Calculated properties

1. AuCu4Ag in F-43m: DFT-PBEsol (remark: without LO-TO splitting) highest zone-center phonon 344 cm⁻¹
2. beta-strontium cyanamide, pressurized to 6 GPa: TPSS electron effective mass 0.58 electron masses
3. Rb2CsI3 in P-3m1: DFT-PBEsol lowest optical phonon at the zone centre (negative if imaginary) 36.15 cm⁻¹, mean electronic relative permittivity 2.874, long-wavelength refractive index (mean over directions) 1.695, birefringence (extraordinary less ordinary index) 0.003
4. LaHgAsO in P4/nmm: DFT-r2SCAN (remark: without LO-TO splitting) highest zone-center phonon 382 cm⁻¹
5. In3Al2NP4 in R3m: HISS+SOC calculated smallest direct gap 0.625 eV
6. Ni5Zr in Cmmm, uniaxial ε_[010] = +1.6%, ε_⊥ = 0: PET-OMAD-S (machine-learned potential) energy relative to the unstrained cell 2.429 meV/atom, uniaxial stress, positive in tension 4.032 GPa
7. InCdCsBr2Cl4 in C2, at the lattice parameters of CsZnInBr2Cl4: DFT-r2SCAN static dielectric constant 6.3
8. TaRuNiZn in F-43m: DFT-PBEsol density of states within about 0.2 eV of the Fermi level 0.734 states/eV per atom, mean Fermi velocity 3.415 10⁵ m/s, elastic constant C11 211.4 GPa, elastic constant C12 235.1 GPa, elastic constant C44 97.83 GPa
9. ScRbGeBr5Cl in P1: PET-OMat-S (machine-learned potential) shear modulus (Hill average) 4.89 GPa, Young's modulus (Hill average) 12.91 GPa, highest zone-centre vibration of the computed cell 272.2 cm⁻¹, energy of mixing from RbScGeCl6 and RbScGeBr6 in the P312 structure -0.534 meV/atom, Poisson's ratio (Hill average) 0.319, longitudinal speed of sound in a polycrystal 2.408 km/s
10. Hf2PbSrO6 in Imm2, -2% [001] uniaxial strain: r²SCANh calculated smallest direct gap 4.846 eV
11. Ag2CsBr3 in Immm, at the lattice parameters of CsAg2Cl3: WC (remark: without LO-TO splitting) highest zone-center phonon 198 cm⁻¹
12. Mg2GeSiP4 in I-4, at the lattice parameters of Mg2SnSiP4: SCAN0 calculated smallest direct gap 3.171 eV